When the ZrN(100)-supported Cu_6 cluster (bare support) (no chemical reaction with the support) is calculated with PBEsol (remark: the same calculation in r2SCAN+rVV10 missed its lab check; the flat form isn't level), the energy of the heaped or upright form less the flat-lying form is -0.40 eV.
When an O atom (bonded to 2 In and 2 Zn; 2.96 Å from the defect) at interstitial H (charge -1; as a hydroxyl; nearest metals Ga at 2.6 Å, Ga at 2.7 Å, Zn at 2.8 Å, In at 2.9 Å and In at 3.0 Å) in a-InGaZnO4 (low density, 5.53 g/cc) is calculated with r²SCAN (remark: not checked against measurements; a learned potential made the glass; metals trap two of the electrons, and in HSE06 such forms are almost never as stable as charge +1; includes a lasting rearrangement of the glass; without the cell's charged background, about 0.2 eV higher per unit of positive charge; with the core hole its sign may differ), the initial-state O 1s binding-energy shift (relative to its element's mean in the defect-free film) is 0.03 eV and the initial-state O 1s binding-energy shift (relative to the same atom without the defect) is -0.05 eV.
When an O atom (bonded to 3 Ga; 3.07 Å from the defect) at interstitial H (charge +1; as a hydroxyl; nearest metals Ga at 2.3 Å, Ga at 2.3 Å, Ga at 2.8 Å, Ga at 2.8 Å and Ga at 3.2 Å) in amorphous form of Ga2O3 is calculated with LAK on r²SCAN geometries (remark: such values missed their lab check; a learned potential made the glass), the quadrupole coupling C_Q of ¹⁷O is 5.33 MHz.
We ran r²SCAN-D4/SMD//B3LYP-D4 with no outer waters on the ligand exchange [Co(H2O)6]²⁺ + C2H4NO2⁻ ⇄ [Co(C2H4NO2)(H2O)4]⁺ + 2 H2O in aqueous medium (ligand, in any protonation state: glycinate) (remark: the same calculation in ωB97M-V/SMD missed its lab check; the method's mean absolute error on like measurements is 8.8 log units) and found that its log10 of the binding constant at 25 °C is 13.5.
When a free-standing (001) slab of polar orthorhombic (Pca21) Hf0.5Zr0.5O2 with 6 cation layers (polar c axis, alternating Hf and Zr planes, 1×2 supercell, 3 OH⁻ adsorbed on the positive surface and 3 H⁺ on the negative surface per 53 Å² cell) is calculated with LDA on r²SCAN+rVV10 geometries (remark: not checked against measurements), the energy of the crystal that it was cut from relative to the bulk monoclinic (P21/c) phase is 43.9 meV per cation.
When perovskite BaTiO3 ((001) film at 0% biaxial strain, space group R3m, pseudocubic axes a ≤ b) is calculated with r²SCAN+rVV10 (remark: not checked against measurements), the mean polar displacement of Ti along a is 0.106 Å, the mean polar displacement of Ti along b is 0.106 Å and the mean polar displacement of Ti along c is 0.108 Å.
We ran r²SCAN+rVV10 on P42/nmc-phase Hf0.5Zr0.5O2 whose cation sites are 3.12% La and whose anion sites are 1.56% F (zero stress, one Zr16Hf15LaO63F special quasirandom structure (SQS)) (remark: not checked against measurements) and found that its mean optical permittivity is 4.89.
We ran PBEsol (partly with r²SCAN force constants) + T-matrix and Boltzmann transport on Zn-site Er in B4 zinc oxide (N_defect = 1e20 cm^-3, charge state +1, free-carrier scattering omitted) (remark: the same calculation in r2SCAN missed its lab check on dopants that give free carriers; the defect's scattering is probably a little low; the longest shear waves are probably too slow) and found that its mean phonon-defect scattering rate (0.5 THz) is 0.51 ns⁻¹ and its mean phonon-defect scattering rate (1 THz) is 15 ns⁻¹.
We ran rev-vdW-DF2 on Al/Co-terminated CoAl(110) with one Co atom 0.2 Å below the surface replaced by B (remark: this method missed its lab check on pure metals) and found that its substitution energy (B taken from gaseous BH3 minus 3/2 H2, Co returned to ferromagnetic solid Co) is 0.44 eV.
When Ti(NMe2)4 adsorbed on bare Ru(0001) (non-dissociative adsorption, θ = 0.99 nm⁻²) is calculated with rev-vdW-DF2, the shortest bond from adsorbate Ti to surface Ru is 2.79 Å.
We ran harmonic transition-state theory on r²SCAN+rVV10//rev-vdW-DF2 on SiHCH3(ads) → CH3(ads) + SiH(ads) on TaSi2(10-12) with Si termination (remark: the same calculation in rev-vdW-DF2 missed its lab check on barriers; the surface itself rearranges) and found that its log10 of the forward rate constant in s⁻¹ (200 °C) is -2.2, its log10 of the forward rate constant in s⁻¹ (300 °C) is 0.3 and its log10 of the forward rate constant in s⁻¹ (400 °C) is 2.1.
When calcium- and silicon-codoped wurtzite AlN, with 8.33% and 8.33% of cation sites occupied, respectively (zero stress, one Al40Ca4Si4N48 special quasirandom structure (SQS)) is calculated with HSE06 (remark: this method missed its lab check), the computed band gap (counting any defect levels) is 4.4 eV.
We ran HSE06 on the H-F pair (H_i–F_O) in monoclinic hafnia in P2_1/c (charge -1, spin 1/2, on the O site with 3 Hf at a mean 2.08 Å, about C1 symmetry, nucleus: Hf with 7 O at 2.07 to 2.30 Å, 3.25 Å from the atom with the most spin) (remark: hardly checked against measurements for such a metal; this charge is never the stable one; the orbital term is left out, and may be large; the isotropic part lacks core polarization) and found that its isotropic ¹⁷⁷Hf hyperfine coupling a is -13.7 MHz and its axial ¹⁷⁷Hf hyperfine coupling b (A∥ = a + 2b) is 5.74 MHz.
When interstitial O in amorphous In-Zn-O with an In/Zn atomic ratio of 2/1 (at a site where it rests at charge 0 as a peroxide ion, with O bonded to In at 2.22 Å, In at 2.25 Å, and O bonded to In at 2.22 Å, In at 2.31 Å, Zn at 2.40 Å) is calculated with HISS (remark: a learned potential made the glass; not checked against measurements, and a related check on crystals missed; one site in one model), the transition level below conduction band (0/-2) is 1.09 eV and the transition level above valence band (0/-2) is 1.78 eV.
When Al-site Sn in alpha-aluminum oxide (defect charge of -1) is calculated with r²SCAN, the distance from Sn to O (the 3 nearest O) is 2.15 Å, the stretching force constant between Sn and O (the 3 nearest O) is 7.1 eV/Å², the distance from Sn to O (the 4th to 6th nearest O) is 2.39 Å and the stretching force constant between Sn and O (the 4th to 6th nearest O) is 1.3 eV/Å².
We ran PBEsol on HSE06 geometries on C on Al's site in wurtzite AlN in P63mc (charge -2, spin 1/2, about Cs symmetry, nucleus: Al with 4 N at 1.88 to 1.95 Å, 3.15 Å from the atom with the most spin, mean of 2 alike) (remark: this charge is never the stable one; the isotropic part lacks core polarization) and found that its isotropic ²⁷Al hyperfine coupling a is 51.5 MHz and its axial ²⁷Al hyperfine coupling b (A∥ = a + 2b) is 2.80 MHz.
We ran r²SCAN+rVV10 on the reaction Ru(EtCp)2 → C14H17Ru* + H* (by C-H scission; Ru(EtCp)2 = bis(ethylcyclopentadienyl)ruthenium) at a full inhibitor layer of ethanol (bound by EtOH → C2H5O* + ½ H2; 4.7 per nm²) on bare Cu(111) (1.48 nm² cell) (remark: an unconfirmed saddle; the inhibitors move aside, over an unknown barrier) and found that its reacting C-H distance at the transition state is 1.77 Å, its reacting H-Cu distance at the transition state is 1.76 Å and its reacting C-Cu distance at the transition state is 2.17 Å.
We ran r²SCAN+rVV10 on r²SCAN geometries on an extra Na atom in amorphous TeO2 (charge +1, mean over cells) (remark: not checked against measurements; a learned potential made the glass) and found that its barrier to migrate 10 Å from its lowest site is 1.22 eV.
We ran PBE0-D3(BJ)//ωB97X-D3(BJ) on dissociative electron attachment to gas-phase SiF2(SH) forming SH⁻ and SiF2 (remark: not checked against measurements) and found that its thermochemical threshold energy at 0 K is -0.24 eV.
We ran RPBE//rev-vdW-DF2 on the reaction Al(N(CH3)2)(CH3)* → Al(CH3)* + N(CH3)2* on W(110) (remark: this method puts whole depositions too far uphill) and found that its reaction energy (each species adsorbed separately) is -0.22 eV.
When N on O's site next to a vacancy of O in MgO in Fm-3m (in its lowest form at each charge) is calculated with r²SCAN (remark: not checked against measurements), the transition level above valence band (+1/0) is 2.38 eV, the pressure coefficient of the transition level's height above the valence band (+1/0) is -11 meV/GPa and the pressure coefficient of the transition level's depth below the conduction band (+1/0) is 73 meV/GPa.
We ran r²SCAN on an In atom (bonded to 6 O; 2.71 Å from the defect) at an O vacancy (charge 0; the missing O was bonded to 4 In; nearest metals In at 1.7 Å, In at 1.9 Å, In at 2.4 Å, In at 2.7 Å and In at 3.5 Å) in amorphous indium gallium zinc oxide with an atomic ratio of In:Ga:Zn = 4:1:1 (remark: not checked against measurements; a learned potential made the glass; with the core hole its sign may differ) and found that its initial-state In 1s binding-energy shift (relative to its element's mean in the defect-free film) is 0.47 eV and its initial-state In 1s binding-energy shift (relative to the same atom without the defect) is 0.34 eV.
We ran DD-PBE0 on HSE06 geometries on interstitial Si in diamond cubic silicon (charge -1, spin 1/2, about C2v symmetry, nucleus: Si with 4 Si at 2.36 Å, 5.37 Å from the atom with the most spin, mean of 4 alike) (remark: probably depends on the cell's size; sensitive to the k-mesh; the isotropic part lacks core polarization) and found that its isotropic ²⁹Si hyperfine coupling a is -7.37 MHz and its axial ²⁹Si hyperfine coupling b (A∥ = a + 2b) is -0.18 MHz.
We ran TASK on r²SCAN geometries on bulk SnO2 (P42/mnm) in which Nb substitutes for 6.25 mol% of the Sn (dopant density 1.7×10²¹ cm⁻³) (neutral dopants arranged periodically, fixed undoped r2SCAN cell, without spin-orbit interaction) (remark: not checked against measurements; one dopant per cell can't show mixed charge states; dopant states pin the Fermi level, so the carrier count is an estimate) and found that its number of free electrons per dopant is 0.06.
When gaseous BH3(SMe2) is calculated with PBE0-D3(BJ), the B-H distance (centre to ligand) is 1.209 Å, the B-S distance (centre to ligand) is 1.924 Å, the intrinsic atomic orbital charge on the central B is -0.58 e and the Bader charge on the central B is 1.74 e.
When the reaction [C2H2N3]* + HfCl4 → Cl* + [C2H2N3]HfCl3 at a full inhibitor layer of 1,2,4-triazole (bound by triazole + OH* → C2H2N3* + H2O; 3.4 per nm²) on a-SiO2 slab with 4.1 surface OH per nm² (surface cell area 1.45 nm², p = 10 Pa) is calculated with transition-state theory on r²SCAN+rVV10 (remark: not checked against measurements; an unconfirmed saddle; one patch of a glass that a learned potential made; the slab has a lower form; with estimated vibrations), the log10 of the net rate per site in s⁻¹, ignoring competing reactions (150 °C) is -10.1, the log10 of the net rate per site in s⁻¹, ignoring competing reactions (250 °C) is -5.7 and the log10 of the net rate per site in s⁻¹, ignoring competing reactions (350 °C) is -3.7.
When an O vacancy near the interface of amorphous Al2O3 on amorphous In3GaZn2O8 (5.2 Å into the amorphous In3GaZn2O8 from interface 2, at a site bonded to 2 In + 2 Zn) is calculated with r²SCAN (remark: one site in one model; shallow levels aren't counted; a lower structure may be missing), the stable charge across the gap of amorphous In3GaZn2O8 is 2 e.
We ran r²SCAN+rVV10//rev-vdW-DF2 on the reaction HCl* → Cl* + H* on Si-terminated C54-TiSi2(111) precovered with 7.3 Cl per nm² (surface cell area 1.36 nm²) (remark: the same calculation in rev-vdW-DF2 missed its lab check on clean surfaces' barriers; the surface itself rearranges; an adsorbed state may be short-lived; the layer has a lower arrangement that the search missed; counts from the reactant's rearranged layer; the top may be too high, as its layer is in a higher form than the reactant's; may include a further rebuilding of the surface) and found that its reverse activation barrier from the separately adsorbed products is 1.36 eV.
When acac adsorbed on Si-terminated MnP-type RhSi(011) (axes b < a < c) (acac: acetylacetonate) is calculated with rev-vdW-DF2 (remark: this method missed its lab check), the formation energy (against CH4(g), H2O(g) and H2(g)) is 3.65 eV.
When the reaction Mo((CH3)3CN)2(HN(CH3)2)(N(CH3)2)(NH)* → Mo((CH3)3CN)2(N(CH3)2)(NH)* + HN(CH3)2* on Mo/N-terminated β-Mo2N(001) is calculated with harmonic transition-state theory on r²SCAN+rVV10//rev-vdW-DF2 (remark: the same calculation in rev-vdW-DF2 missed its lab check on barriers), the log10 of the forward rate constant in s⁻¹ (200 °C) is 12.0, the log10 of the forward rate constant in s⁻¹ (300 °C) is 12.2 and the log10 of the forward rate constant in s⁻¹ (400 °C) is 12.4.
We ran ωB97M-V/SMD//B3LYP-D4 with no outer waters and a literature proton hydration energy on the aqueous half-reaction [Fe(OH)(H2O)5]²⁺ + e⁻ ⇌ [Fe(OH)(H2O)5]⁺ (remark: this method missed its lab check; the method's mean absolute error on like measurements is 0.49 V) and found that its standard reduction potential vs SHE is 1.06 V.
We ran optB88-vdW//rev-vdW-DF2 on SiH3SiH* → SiH3* + SiH* over the Si-terminated (011) facet of IrSi (b < a < c) (remark: the same calculation in rev-vdW-DF2 missed its lab check) and found that its activation barrier from the adsorbed reactant is 0.75 eV.